## amorphous InGaZnO4 of low density (5.53 g/cm³), nearest metal to an H on metal at interstitial H (charge -1)
LAK ΔSCF on r2SCAN geometries results
remark: not checked against measurements; a learned potential made the glass; most sites include a lasting rearrangement of the glass; most sites probably have a lower form
Ga 2p ΔBE spread (1σ over the 7 selected sites that are Ga): 0.19 eV